First-principles data

Within HSE06 + transition-state theory with r2SCAN prefactors, V_O in a-In-Zn-O (In:Zn = 1:1) (162-atom sample no. 3) (remark: a learned potential made the glass; not checked against measurements; corrected for the glass's own relaxation) is found to have an activation energy of diffusion for the defect in the +2 charge state, 100–400 °C of 1.04 eV and a log10 of the Arrhenius prefactor of the diffusivity in cm²/s for charge +2 between 100 and 400 °C of -2.6.

a missing oxygen atom with 2 added fluorine atoms near the monolayer-MoS2/amorphous-Al2O3 interface (1.5 Å into the amorphous Al2O3 from interface 1) was studied in r2SCAN+rVV10 (remark: one site in one model; includes a wider rearrangement of the stack; a lower structure may be missing; not checked against measurements), where its ΔE of passivation with a F2 molecular reference at EF = E_midgap(1L MoS2), negative = exothermic equals -7.82 eV and its passivation reaction energy (negative if exothermic) from 2 HF, releasing H2 (Fermi level at mid-gap of monolayer MoS2) equals -2.19 eV.

Within PBEsol on r2SCAN+rVV10 geometries, a w-Ga0.67Sc0.33N(0001) capacitor (Au(111) electrodes, shorted, V = 0) (8 cation planes thick, ordered alloy with zigzag chains of the rarer cation, fcc Au strained to fit the film, abrupt single-domain model) (remark: not checked against measurements) is found to have a normal component of the electric field within the film (negative if directed against the polarisation) of -2.7 MV/cm.

Within TASK on r2SCAN geometries, GaAlAs2 (space group P-4m2) with 6.25% of the As atoms replaced by S (1.4×10²¹ cm⁻³) (ordered alloy, periodic array of neutral dopants, at the undoped r2SCAN lattice, no spin-orbit coupling) (remark: not checked against measurements) is found to have an E(lowest split CBM level, doped) − E_CBM(undoped) of -0.237 eV, a spectral weight of the lowest CBM-derived level of 48 %, an E(2nd-lowest split CBM level, doped) − E_CBM(undoped) of -0.094 eV and a spectral weight (split conduction band edge, 2nd-lowest level) of 49 %.

O-deficient site (V_O) with added N close to the a-Al2O3/a-InGaZnO4 interface (0.6 Å into the amorphous Al2O3 from interface 1) was studied in TASK (remark: one site in one model; a metastable level in HSE06; the passivant doesn't stay bonded at the defect; includes a wider rearrangement of the stack; an unsure charge correction; its depth differs with its charge; the same calculation in HSE06 missed its lab check), where its (+5/+4) charge transition level above the VBM of amorphous InGaZnO4 equals 0.36 eV.

Within r2SCAN on HSE06 geometries, the (Zn_Ga–Zn_Ga) defect complex in wurtzite GaN (No. 186) (charge -1, spin 1/2, about Cs symmetry, nucleus: N with 2 Ga at 1.92 to 1.93 Å and 2 Zn at 2.06 to 2.07 Å, with the most spin) is found to have a ¹⁴N quadrupole coupling constant e²qQ/h of 2.91 MHz and a net unpaired spin inside the atomic Voronoi polyhedron of 0.441 electrons.

The reaction O-Fe(C5H5)* + H2S → O-Fe(SH)* + CpH (co-reactant's ligand exchange; following O-H* + FeCp2 → O-Fe(C5H5)* + CpH; the grafted Fe is bonded to one O and one OH of the surface) on hydroxylated α-cristobalite SiO2(101) with 4.9 single silanols per nm² (1.63 nm² cell) was studied in r2SCAN+rVV10 (remark: not checked against measurements), where its E_ads of the unreacted molecule (negative = bound) equals -0.55 eV, its reaction energy ΔE, separated reactants → separated products equals 0.18 eV, its energy of the separated products relative to the separated reactants, at the best site found equals 0.06 eV, its E_rxn with the gaseous product still adsorbed, relative to the separated reactants equals -0.93 eV and its ΔE_des of the gaseous product equals 1.10 eV.

Within r2SCAN ΔSCF on r2SCAN+rVV10 geometries, a surface Al atom (bonded to 3 O, and to F of the adsorbate; 0.4 Å above the adsorbate-free surface's top heavy atom) beside reacted SF4 (split into F3S (on O) and F (on Al)) on clean (0001) face of Al2O3 in the alpha phase (coverage 0.73 per nm²) (remark: its lab check passed, but had no case like this; other products may be lower) is found to have an EB(Al 2p3/2) − EB(substrate Al 2p3/2) of -0.67 eV, an Al 2p3/2 initial-state shift vs. the substrate line of -1.24 eV and an Al 2p3/2 final-state shift vs. the substrate line of 0.57 eV.

Within HSE06 hybrid DFT, the (S_Si–Sb_Si) defect complex in c-Si (in its lowest form at each charge) is found to have a change in defect formation energy at -1.5% volumetric strain under hydrostatic deformation, charge state 0 of 82 meV, a change in defect formation energy at +1.5% volumetric strain under hydrostatic deformation, charge state 0 of -86 meV, a formation energy relative to the unstrained crystal at -2% biaxial strain in the (001) plane, most stable orientation, defect charge 0 of 36 meV, a formation energy at -1% strain under [110] uniaxial stress relative to the unstrained crystal, charge state 0, energetically most favourable orientation of -20 meV and a formation energy at +1% strain under [110] uniaxial stress relative to the unstrained crystal, charge state 0, energetically most favourable orientation of -74 meV.

Within rev-vdW-DF2, SiH3Cl* ⟶ SiH3* + Cl* on a 15.8 nm⁻² Si-precovered, Si-terminated PtSi(011) surface (b < a < c) (1.58 nm² cell) (remark: the search may have missed a lower arrangement of the layer) is found to have a length of the breaking Si-Cl bond in the transition state of 2.35 angstrom, a magnitude of the TS imaginary frequency with the slab atoms held fixed of 111 cm-1, a net atomic Bader charges summed over the adsorbate in the transition state of -0.16 e and a zero-point energy correction to the forward activation energy of -0.02 eV.

Within RPBE//rev-vdW-DF2, the reaction NiCp(NO)* → Ni(cyclo[CCHCHCHCH])(NO)* + H* on Ni-terminated δ-Ni2Si(100) (axes b < a < c) precovered with 15.3 Si per nm² (1.05 nm² cell) (remark: this method puts whole depositions too far uphill; the surface itself rearranges; an adsorbed state may be short-lived) is found to have an energy change of the surface reaction, each species adsorbed on its own of -0.07 eV.

Within harmonic transition-state theory on rev-vdW-DF2, the reaction Rh(C2H4)2(acac)* → Rh(C2H4)2* + acac* on Rh(111) precovered with 1.3 acac per nm² (1.57 nm² cell, acac: acetylacetonate) (remark: this method missed its lab check on clean surfaces' barriers; any barrier to entering the layer is left out; may be too fast, as any rise to the separated fragments isn't counted) is found to have a log10 of the reactive sticking coefficient at 300 °C, neglecting site blocking by the layer of 0.0.

One N2 molecule in Sc2O3 (amorphous) (at one cell's bottleneck, in a ring of 5 Sc and 5 O atoms, centred 1.63 Å from the nearest atom of the undisturbed glass, closest contact N to O 2.22 Å) was studied in r2SCAN+rVV10 (remark: a learned potential made the glass; bonds of the glass change; for the intact gas, which may also react with the glass; a lower path may be missing), where its distance covered in the barrier-crossing hop equals 3.8 angstrom, its largest shift in position of a glass atom from before to after the hop equals 2.1 angstrom, its saddle-point energy of that single hop relative to its higher-energy endpoint (lower-precision settings) equals 1.32 eV and its hopping barrier for that one jump from its deeper minimum, using coarser settings equals 2.82 eV.

Within optB88-vdW//rev-vdW-DF2, the elementary step Cu(hfac)(cod)* → Cu(cyclo[CH2CH2CHCHCH2CHCHCH])(hfac)* + H* on θ-CuAl2(001) (Al termination) precovered with 1.6 CH3CH(CH2)CH3/nm² (1.83 nm² cell, cod: 1,5-cyclooctadiene, hfac: hexafluoroacetylacetonate) (remark: the same calculation in rev-vdW-DF2 missed its lab check on clean surfaces' barriers; the layer has a lower arrangement that the search missed; the clean surface's value is doubtful; it binds differently on the clean surface) is found to have a coverage-induced shift of the transition-state energy from its clean-surface value, both relative to the gas phase of -0.21 eV.

The reaction Al(C2H5)3* → Al vacancy + Al(C2H5)3(g) at a top Al atom (originally bonded to 6 F) on α-AlF3(01-12) at its sixfold-coordinated site (1.92 nm² cell) was studied in HSE06-D3(BJ)//r2SCAN+rVV10 (remark: not checked against measurements; a state may be metastable), where its etch product desorption energy equals 2.78 eV.

Within rev-vdW-DF2, adsorbed Si3H8 on the Si-terminated tetragonal-phase MoSi2(112) slab with a preadsorbed C6H6 coverage of 1.8 nm⁻² (1.65 nm² cell) is found to have a Bader net charge Q_ads of -0.03 e, a Δφ on adsorption of 0.01 eV and a harmonic ν_max of the adsorbate of 2151 cm-1.